DFT results

According to r2SCAN+rVV10, an N atom (in ClH3NSi; bonded to 2 H and Si; accepting an H bond from N) of the adsorbed product of the step N-SiHCl2* + NH3 → N-SiHCl(NH2)* + HCl (earlier: SiHCl3 binds at N-H and loses Cl as HCl) on β-Si3N4(0001) with 6.0 NH2 and 6.0 NH per nm² (coverage 0.67 per nm²) (remark: the product may have lower forms) has a bond length d(N-H) of 1.01 Å, a bond length d(N-Si) of 1.71 Å, a d(H···A) of the H-bond accepted from N of 2.38 Å and a perpendicular height above the outermost heavy atom of the adsorbate-free substrate of 2.2 Å.